DFT results

dissociation of adsorbed CCHCHCCHC to adsorbed CCHCHC and CHC on the Rh(111) surface with CO preadsorbed at a coverage of 4.0 nm⁻², 1.01 nm² cell
functional: r2SCAN+rVV10//rev-vdW-DF2
remark: not checked against measurements; the slab's lower magnetic state isn't used
ΔE_rxn (species adsorbed separately): 0.23 eV